Simulation summary

crystal; symmetry; method; remark; ΔEf [eV atom⁻¹]
Sc4Ir3Ag; R-3m; DFT (LDA); doubtful: it includes the strain energy of another functional's geometry; -0.9
Cd2HgSe2Te; Cm; DFT-r2SCAN; -; -0.5